cubic Al3Sc (space group Pm-3m), freestanding [111]-oriented nanowire, 1.31 nm in diameter,, 56 atoms/cell, cell formula Al42Sc14, 300 K, I ∥ wire axis; DFT (r2SCAN) (remark: not checked against measurements); ballistic conductance (Fermi level shifted by -0.2 eV) 4.24 G₀; ballistic conductance (Fermi level shifted by -0.1 eV) 4.37 G₀; ballistic conductance (Fermi level shifted by +0.1 eV) 2.99 G₀; ballistic conductance (Fermi level shifted by +0.2 eV) 2.07 G₀
Al(dmap)(CH3)2 adsorbed on Al-terminated θ-CuAl2(001), dmap: 1-dimethylamino-2-propoxide; detailed balance with unit sticking on rev-vdW-DF2 (remark: this method missed its lab check on binding energies); log10 of the desorption rate constant in s⁻¹ (200 °C) 1.8; log10 of the desorption rate constant in s⁻¹ (300 °C) 4.7; log10 of the desorption rate constant in s⁻¹ (400 °C) 6.7
Cl-adsorbed Ag(111) (θ = 3.5 Cl/nm², initially adsorbate-free surface), removal of one surface atom as AgCl(g), simulation cell with a 0.86 nm² cross-section parallel to the surface; r2SCAN+rVV10 (remark: not checked against measurements; an upper bound); removal energy (at the easiest site found, with any ligands taken from the surface) 3.76 eV
bare ruthenium(0001), bis(ethylcyclopentadienyl)ruthenium adsorbed on a full inhibitor layer of N,N-dimethylaniline (bound by PhNMe2 → C8H10N* + ½ H2; 1.9 per nm²), cell footprint 1.57 nm²; r2SCAN+rVV10; shortest distance from the molecule's C to an inhibitor's H 2.57 Å; height of the precursor's Ru above the undisturbed layer's top heavy atom 2.6 Å; net Bader charge of the adsorbed molecule -0.01 e
reaction MoBr4(g) + N2H4(g) → Mo(s) + N2(g) + 4 HBr(g); ωB97M(2) with measured sublimation enthalpies (remark: the same calculation in ωB97M-V missed its lab check); reaction enthalpy at 298 K -0.79 eV
He–Ba pair (neutral atoms, isolated), most stable electronic state found within the spin-unrestricted approach; scalar-relativistic PBE0 (remark: unlike r2SCAN's); net number of unpaired spins (1 Å apart) 0.00; net number of unpaired spins (1.1 Å apart) 0.00
a 3-layer stack of WSe2 in AbA BcB CbC stacking, sites lettered from the bottom, anions in capitals; DFT (LDA) (remark: not checked against measurements); lattice constant (fixed at the lone layer's) 3.252 Å; electrostatic potential step (vacuum above minus below) -65.9 mV; out-of-plane 2D polarization (positive upward) -0.583 pC/m
RuCl⁺ formation from gas-phase RuClBr (e⁻ + RuClBr → RuCl⁺ + Br + 2e⁻); ωB97M-V//ωB97X-D3(BJ) (remark: not checked against measurements); thermochemical threshold energy at 0 K 11.48 eV